Calculated properties

Crystal  Space group  Functional  Remark  Enthalpy of mixing ΔH_mix with respect to pure P63/mmc titanium and P63/mmc scandium [meV per atom]
TiSc7  P-6m2  r²SCAN-L  doubtful: it includes the strain energy of another functional's geometry  42.20